Calculated properties

1. Y2Sc2CSn2(001) surface in I4/mmm, 15.5 Å film: PBEsol CBM depth below vacuum 2.79 eV
2. Ti5NbAl6 in Immm: r²SCAN lattice parameter a 3.968 Å, lattice constant b 8.173 Å, lattice parameter c 11.94 Å, ρ_calc 4.237 g/cc, ⟨dNN⟩ 2.807 Å, smallest interatomic separation 2.798 Å
3. Mn2Pt5Zn, (100) film, about 8 Å thick ({110} on the underlying cubic axes), with V for the outermost Mn: HSE06 net magnetization 0.97 μ_B/atom
4. LiScSi2O6 clinopyroxene(001) surface in C2/c, 5.0 Å film: r²SCAN surface energy 1.53 J/m2
5. YZrAs in I4/mmm: HISS electronic density of states near the Fermi level (within about 0.2 eV) 0.764 states/eV per atom
6. CsCl-type PtAl: SOGGA Poisson's ratio (Voigt–Reuss–Hill average) 0.417
7. HfV2O6 in C2/m: PBEsol+DMFT largest persistent d-electron local moment in the paramagnet 0.992 μB, maximum short-time (τ = 0) d-shell moment 1.577 μB
8. Mg2Rh in I4/mcm, Cd_{Mg} center, 1 in 16: r2SCAN+SOC electronic density of states near the Fermi level (within about 0.4 eV) 0.390 states/eV per atom
9. Sr2MgIn2 in P4/mbm: r2SCAN+D3(BJ)+SOC electronic density of states near the Fermi level (within about 0.4 eV) 0.744 states/eV per atom
10. WTiMo2Se7S in P1, close pair: r²SCAN (remark: doubtful: it includes the strain energy of another functional's geometry) pairwise interaction energy ΔE_int (positive = repulsive) 0.035 eV
11. CaPd3Au2 in P6/mmm, Cd_{Ca} center, 1 in 6: rev-vdW-DF2 (remark: doubtful: it includes the strain energy of another functional's geometry) energy of substitution 2.62 eV
12. La2OSe2 in Cmc21, (110) surface, 16.1 Å film: HSE06 calculated Eg^dir 2.428 eV